HISS run on interstitial H near the interface of amorphous SiO2 on amorphous InGaZnO4, 0.3 Å into the amorphous SiO2 from interface 2, bonded to 1 O at charge +1, bonded to 1 In + 1 Zn at charge -1 (remark: one site in one model; one charge is only metastable; its depth differs with its charge; the same calculation in HSE06 missed its lab check) finished: ε(+1/-1) − E_VBM, a-InGaZnO₄ = 3.94 eV
HISS run on extra O atom at an interstitial site near the amorphous Al₂O₃/amorphous InGaZnO₄ interface, 2.3 Å deep in the amorphous InGaZnO₄ measured from interface #1, number of bonds: 2 to O for charge +2 e, 2 to Ga and 1 to Zn for charge -2 e (remark: one site in one model; a metastable level in HSE06; includes a wider rearrangement of the stack; the same calculation in HSE06 missed its lab check) finished: ε(+2/+1) − E_VBM, a-InGaZnO₄ = 1.43 eV